{"formula": "gas-phase reaction AlI2 → AlI + I", "xc": "CCSD(T)//PBE0-D3(BJ)", "remark": "not checked against measurements", "bond-breaking enthalpy at 298 K [kJ/mol]": 156.4}
{"formula": "dried amorphous SiO2 surface exposing strained Si sites (free OH density 1.4 nm⁻²)", "case": "reaction PH3 → PH2* + H* (with the H going to the surface's O, opening one of the surface's Si-O bonds), 1.45 nm² surface unit cell, gas-phase pressure of 10 Pa", "xc": "transition-state theory on rev-vdW-DF2//r2SCAN+rVV10", "remark": "this method missed its lab check on sticking probabilities; one patch of a glass that a learned potential made; the slab has a lower form", "Arrhenius parameter Ea for the rate constant from the adsorbed state at 250 °C [eV]": 0.89, "log10(k/s⁻¹) from the adsorbed state at 250 °C": 3.7, "log10 of the back-reaction rate constant in s⁻¹ at 250 °C": -0.7, "log10 of the forward turnover frequency in s⁻¹ at 250 °C, neglecting the reverse reaction": -2.6}
{"formula": "MoF3_ads on molybdenum (321)", "xc": "r2SCAN+rVV10//rev-vdW-DF2", "remark": "the same calculation in rev-vdW-DF2 missed its lab check; some starts fell apart, so it may be short-lived", "energy of adsorption (negative = exothermic) [eV]": -5.27, "ΔEf (vs. Mo(s), HF(g), H2(g)) [eV]": -4.13}
{"formula": "N(CH3)2* dissociation to CH3NCH2* + H* at the (111) surface of copper", "xc": "r2SCAN+rVV10//rev-vdW-DF2", "remark": "the same calculation in rev-vdW-DF2 missed its lab check", "ETS − EIS, with the adsorbed reactant as initial state [eV]": 1.03}
{"formula": "gaseous SiMe2(CF3)⁻", "case": "singlet, anion of: dimethyl(trifluoromethyl)silicon", "xc": "ωB97X-D3(BJ)", "q_Hirshfeld(Si) [e]": -0.15, "Hirshfeld partial charge on each Me ligand [e]": -0.24, "net charge on the trifluoromethyl ligand from Hirshfeld population analysis [e]": -0.36}
{"formula": "CaCu5-type Cu5La", "sg": "P6/mmm", "xc": "DFT-r2SCAN", "remark": "not checked against measurements", "open-sheet share of the Fermi surface area [%]": 77, "closed electron pockets, proportion of FS area [%]": 20, "closed hole pockets, proportion of FS area [%]": 4}
{"formula": "SiICH3* dissociation to CH3* + SiI* on Si-terminated TiSi2 (C54) (111)", "xc": "RPBE//rev-vdW-DF2", "ETS − EIS, with the adsorbed reactant as initial state [eV]": 1.27}
{"formula": "amorphous-phase InGaZnO4", "case": "O atom (bonded to 1 In, 1 Ga and 2 Zn; 3.21 Å from the defect) at interstitial H (charge +1; as a hydroxyl; nearest metals Ga at 2.4 Å, Zn at 2.5 Å, Zn at 2.7 Å, Zn at 2.8 Å and Ga at 3.0 Å)", "xc": "DFT-r2SCAN", "remark": "such values missed their lab check; a learned potential made the glass", "oxygen-17 quadrupolar coupling C_Q [MHz]": -3.18, "quadrupolar asymmetry parameter ηQ": 0.39}
{"formula": "surface reaction HCOOH(ad) → COOH(ad) + H(ad) on ethylbenzene-modified Ru(0001) (1.3 molecules nm⁻²)", "case": "1.59 nm² cell, PhEt: ethylbenzene", "xc": "optB88-vdW//rev-vdW-DF2", "remark": "the same calculation in rev-vdW-DF2 missed its lab check on clean surfaces' barriers", "ETS − EIS, with the adsorbed reactant as initial state [eV]": 0.35, "reverse activation energy relative to the separately adsorbed products [eV]": 1.33}
{"formula": "gas-phase reaction ReBr → Re + Br", "xc": "a collision-limit estimate on ωB97M(2)//PBE0-D3(BJ)", "remark": "not checked against measurements; a ground state's spin is unsure", "upper limit of log10 k∞ (k∞ in s⁻¹) at 200 °C": -13.0, "upper limit of log10 k∞ (k∞ in s⁻¹) at 300 °C": -8.2, "upper limit of log10 k∞ (k∞ in s⁻¹) at 400 °C": -4.9}
{"formula": "amorphous Ga-Zn oxide (Ga:Zn = 5:1)", "case": "O atom (bonded to 3 Ga; 2.93 Å from the defect) at an O vacancy (charge 0; the missing O was bonded to 2 Ga and 1 Zn; nearest metals Ga at 1.6 Å, Ga at 1.8 Å, Zn at 2.5 Å, Ga at 3.0 Å and Ga at 3.3 Å)", "xc": "LAK on r2SCAN geometries", "remark": "such values missed their lab check; a learned potential made the glass", "oxygen-17 quadrupolar coupling C_Q [MHz]": 5.85}
{"formula": "gas-phase reaction W(CO)5(py) → W(CO)5 + pyridine", "case": "py: pyridine", "xc": "a collision-limit estimate on r2SCAN-D4//PBE0-D3(BJ)", "remark": "not checked against measurements", "upper limit of log10 k∞ (k∞ in s⁻¹) at 200 °C": 1.2, "upper limit of log10 k∞ (k∞ in s⁻¹) at 300 °C": 4.3, "upper limit of log10 k∞ (k∞ in s⁻¹) at 400 °C": 6.5}
{"formula": "the gas-phase reaction YCp2(OiPr) → YCp2 + OiPr", "xc": "PBE0-D3(BJ)", "initial-state Y-O bond length for the ligand that is lost [Å]": 2.014, "Wiberg-Mayer bond order to the leaving group (total)": 0.96, "relaxed stretching force constant of the bond being broken [N/m]": 290, "Q_Bader(L), L = leaving ligand, reactant geometry [e]": -0.73, "electronic dissociation energy to unrelaxed fragments [kJ/mol]": 483}
{"formula": "neutral Ga–P bond hydrolysis in GaCl2(H2O)–PH2 (GaP cluster model) in water", "case": "neat H₂O, hydrolytic route, 3 added explicit H₂O", "xc": "ωB97M-V/C-PCM//B3LYP-D4", "remark": "this method missed its lab check; includes the metal's uptake of water; the metal may hold too few waters", "Gibbs free energy of the reactant complex relative to the separated reactants at 25 °C [kJ/mol]": -9.6, "TS1 Gibbs energy minus the sum of the isolated reactant Gibbs energies (H transfer, T = 25 °C) [kJ/mol]": 52.2, "Gibbs energy of the reaction intermediate referenced to the infinitely separated reactants (bond still intact, nothing newly coordinated to the metal except water, 25 °C) [kJ/mol]": 5.8, "Gibbs free energy of the product complex relative to the separated reactants at 25 °C [kJ/mol]": -12.6}
{"formula": "Al(C2H5)2 adspecies on the Al termination of RuAl(100)", "xc": "rev-vdW-DF2", "smallest bond length between Al of the adsorbate and Ru of the surface [Å]": 2.50, "shortest Al-Al bond length at the adsorbate/surface interface [Å]": 2.59, "smallest bond length between C of the adsorbate and Al of the surface [Å]": 2.38, "d_max(Al-C) within the adsorbate [Å]": 2.10, "C–C bond distance in the adsorbate [Å]": 1.54}
{"formula": "Mn_5 supported on single-layer h-BN", "case": "best structure from the search, no reaction with the substrate", "xc": "r2SCAN+rVV10", "remark": "this method missed its lab check", "per-atom dissociation energy of the supported cluster into isolated adatoms [eV]": 1.21, "E_detach (one atom to an isolated adatom) [eV]": 1.95, "per-atom atomization energy of the supported cluster, to free atoms and the bare surface [eV]": 1.37, "E_frag (3 + 2 atoms, fragments adsorbed) [eV]": 3.23}
{"formula": "C14 TiZn2", "sg": "P63/mmc", "xc": "r2SCAN+rVV10//rev-vdW-DF2", "remark": "not checked against measurements", "formation enthalpy [eV atom⁻¹]": -0.31}
{"formula": "sinoite (Si2N2O)", "case": "pair made of an O-on-N antisite defect and interstitial H (O_N–H_i), charge -1, spin 1/2, about C1 symmetry, nucleus: H with 1 Si at 1.47 Å, part of the defect, 2.75 Å from the atom with the most spin", "xc": "r2SCAN on HSE06 geometries", "remark": "this charge is never the stable one", "A_iso(¹H) [MHz]": 66.4, "¹H anisotropic hyperfine constant b (A∥ = a + 2b) [MHz]": 3.91, "atomic spin population (Voronoi partitioning) [electrons]": 0.083}
{"formula": "cleavage of bromine from surface-bound SiBrCl2, with SiCl2 and Br both staying adsorbed, on tetragonal MoSi2(112) terminated by silicon", "xc": "harmonic transition-state theory on optB88-vdW//rev-vdW-DF2", "remark": "the same calculation in rev-vdW-DF2 missed its lab check on barriers", "decadic logarithm of the forward rate coefficient in s⁻¹ at 200 °C": 9.5, "decadic logarithm of the forward rate coefficient in s⁻¹ at 300 °C": 10.0, "decadic logarithm of the forward rate coefficient in s⁻¹ at 400 °C": 10.4, "log10 kb (s⁻¹ per site, unit coverages) at 300 °C": 7.2}
{"formula": "ZrHfO4", "sg": "Pc", "case": "pair made of C at the O position and N at the O position (C_O–N_O), polar orthorhombic phase, Hf and Zr in alternate (001) planes, charge -1, on the O site with 2 Hf at 2.12 to 2.24 Å and 2 Zr at 2.15 to 2.26 Å and the O site with 2 Zr at 2.04 to 2.16 Å and 1 Hf at 2.13 Å, atom: N with 1 C at 1.52 Å, 2 Hf at 2.07 to 2.88 Å and 2 Zr at 2.18 Å, part of the defect", "xc": "PBEsol ΔSCF on r2SCAN geometries", "remark": "such values missed their lab check", "N 1s binding energy minus that of nitrogen substituting for oxygen in charge state -1 [eV]": 1.26}
{"formula": "an isolated pair of neutral V and Ir atoms", "case": "lowest electronic state found, relative to the separate atoms", "xc": "scalar-relativistic Hartree-Fock", "remark": "not checked against measurements; lacks spin-orbit coupling, which matters here", "V(r = 1.6 Å) [eV]": 7.813, "V(r = 1.8 Å) [eV]": 3.576}
{"formula": "a-Al2O3 (7.2 OH/nm²)", "case": "reaction [CH3O3S]* + MoCl5 → Cl* + [CH3O3S]MoCl4 at a full inhibitor layer of methanesulfonic acid (bound by MeSO3H + OH* → CH3SO3* + H2O; 3.6 per nm²), less one molecule per cell,, simulation cell cross-section 1.11 nm²", "xc": "rev-vdW-DF2//r2SCAN+rVV10", "remark": "not checked against measurements; one patch of a glass that a learned potential made; the slab has a lower form", "E(separated products) − E(separated reactants) [eV]": 0.59}
{"formula": "interstitially incorporated Ru in amorphous Ta3N5", "case": "q = +2, cell-to-cell mean", "xc": "DFT-r2SCAN", "remark": "a learned potential made the glass", "Bader charge on the ruthenium (Ru) atom at the migration transition state [e]": 0.88, "saddle-point net spin moment for migration [Bohr magnetons]": 0, "shortest interatomic distance to Ru at the migration transition state [Å]": 1.97, "strain energy of the glass at the transition state of migration [eV]": 3.21}
{"formula": "Sn(NMe2)4 adsorbed on bare monoclinic HfO2(-111)", "case": "non-dissociative adsorption, θ = 0.76 nm⁻²", "xc": "r2SCAN+rVV10", "shortest Sn_ads–O_surf bond distance [Å]": 2.24, "shortest N_ads–Hf_surf bond distance [Å]": 2.28, "largest Δd(Sn-N) on adsorption [Å]": 0.175, "largest Δd(C-N) on adsorption [Å]": 0.031, "largest Δd(C-H) on adsorption [Å]": 0.010}